DFT results

compound & symmetry & case & functional & remark & result & measured \\
\hline
beta-dimagnesium silicide & - & neutral missing Mg atom, supercell of 24 atoms & r2SCAN meta-GGA & doubtful & net spin magnetic moment per cell 0.293 μ_B; largest atomic spin magnetic moment 0.019 μ_B & - \\
Pb$_{3}$STe$_{2}$ & P$\bar{3}$m1 & (10$\bar{1}$0) facet, slab thickness = 7.8 Å & PET-MAD-S 1.6 (machine-learned potential) & - & surface energy γ 0.4 J/m^2 & - \\
FeCu3 & P4/mmm & (110) surface, 3.6 Å film & DFT-LDA & - & electronic DOS in a window of about ±0.2 eV centered on the Fermi energy 0.547 states/eV per atom; spin polarisation of the electronic states near the Fermi level -41.64 %; largest atomic spin magnetic moment 2.695 μ_B & - \\
NaIn & Fd-3m & (001) surface, 7.4 Å film & DFT (PBE) & - & electronic DOS in a window of about ±0.2 eV centered on the Fermi energy 0.650 states/eV per atom & - \\
TaMoCN & P3m1 & substitutional Sb on the Ta site (site 3 of 3), 16.7% Sb substitution & r2SCAN meta-GGA & - & electronic DOS in a window of about ±0.4 eV centered on the Fermi energy 0.376 states/eV per atom & - \\
Si$_{4}$CGe$_{3}$ & Pm & - & HSE06 hybrid DFT & - & theoretical energy gap between occupied and unoccupied states 0.060 eV & - \\
hexagonal Ni$_{3}$Sn & - & - & DFT-LDA & doubtful & electronic DOS in a window of about ±0.2 eV centered on the Fermi energy 0.570 states/eV per atom & - \\
Ir2SbAsS2 & P21 & (001) surface, 17.7 Å film & DFT-LDA & - & conduction band minimum below the vacuum level 4.8 eV & - \\
BN (boron nitride) & Fmm2 & two-dimensional (2D) nanosheet, thickness of 3 layers & PBE0@PBE & - & ionization potential (IP) 6.9 eV & - \\
W$_{3}$MoSi$_{8}$ & P2/m & neutral missing W atom (site 1 of 2), 24 atoms per supercell, pure elements as reference & DFT (PBE) & doubtful: it includes the strain energy of another functional's geometry & formation enthalpy 3.1 eV & - \\
CsLuS$_{2}$ & R$\bar{3}$m & (11$\bar{2}$0) facet, slab thickness = 4.0 Å & PET-OMAD-S (machine-learned potential) & - & surface energy γ 0.3 J/m^2 & - \\
B$_{2}$Te$_{5}$ & I4/m & - & HSE06 hybrid DFT & - & theoretical E$_{g}$^dir 1.677 eV & - \\
SnSb$_{2}$Se$_{2}$Te$_{2}$ & R3m & - & PET-OMat-S+D3(BJ) (machine-learned potential) & - & lowest optical phonon frequency at Γ (imaginary shown as negative) 32.45 cm^-1 & - \\
MoSeTe & P$\bar{3}$m1 & two-dimensional (2D) nanosheet, thickness of 5 layers & PBE+D3(BJ) & - & energy of cleavage 0.6 J/m^2 & - \\
rock-salt PbS & Fm-3m & (001) surface, 14.6 Å film & r2SCAN meta-GGA & - & conduction band minimum below the vacuum level 3.3 eV & PbS (Fm-3m): electron affinity 4.6 eV (300 K) \\
GeSi$_{3}$O$_{8}$ & Cmmm & substitutional N on the O site (site 3 of 3), 6.25% N substitution & HSE06@PBE & - & theoretical energy gap between occupied and unoccupied states 2.951 eV; net spin magnetic moment per cell 1 μ_B; largest atomic spin magnetic moment 0.297 μ_B & - \\
HfSn$_{3}$O$_{8}$ & I$\bar{4}$2m & - & DFT (PBE) & - & density ρ 7.774 g/cm^3; nearest-neighbor distance averaged over all atoms 2.036 Å; lattice constant a 5.095 Å; c 10.90 Å; average distance d$_{avg}$ from Hf to the 4 nearest atoms 2.098 Å; average distance d$_{avg}$ from Sn to the 4 nearest atoms 2.038 Å & - \\
MgIn$_{2}$TiN$_{4}$ & P$\bar{6}$m2 & - & DFT (PBEsol) & - & lowest optical phonon frequency at Γ (imaginary shown as negative) 88.53 cm^-1 & - \\
TaNbWC$_{3}$ & Imm2 & (010) facet, slab thickness = 8.9 Å & DFT (PBE) & - & electronic DOS in a window of about ±0.2 eV centered on the Fermi energy 0.615 states/eV per atom & - \\
RbAgF$_{3}$ & Pm$\bar{3}$m & neutral missing Ag atom, supercell of 35 atoms & r²SCAN+SOC & - & electronic DOS in a window of about ±0.4 eV centered on the Fermi energy 0.242 states/eV per atom & - \\
3C-carborundum & - & neutral C self-interstitial, supercell of 54 atoms & DFT (PBEsol) & doubtful: the moment doesn't fit the electron count, so bands are partly filled on this k-mesh & net spin magnetic moment per cell 0.963 μ_B; largest atomic spin magnetic moment 0.105 μ_B & - \\
FeCoB$_{2}$ & I$\bar{4}$m2 & substitutional Cu on the Co site, 25% Cu substitution & DFT (PBEsol) & - & electronic DOS in a window of about ±0.4 eV centered on the Fermi energy 0.537 states/eV per atom; spin polarisation of the electronic states near the Fermi level -37.65 %; net spin magnetic moment per cell 4.497 μ_B; largest atomic spin magnetic moment 1.141 μ_B & - \\
Mo$_{2}$SSe$_{3}$ & P3m1 & neutral antisite Se on the Mo sublattice (next to 3 S and 3 Se), 24 atoms per supercell, pure elements as reference & MS2 & doubtful: it includes the strain energy of another functional's geometry & formation enthalpy 5.7 eV & - \\
Ge$_{3}$N$_{4}$ (germanium(IV) nitride) & P31c & substitutional C on the N site (site 3 of 4), on 1 of 16 sublattice sites & HSEsol & doubtful & theoretical widest DOS gap near the Fermi level E$_{F}$ 2.146 eV; net spin magnetic moment per cell 0.000 μ_B; largest atomic spin magnetic moment 0.000 μ_B & - \\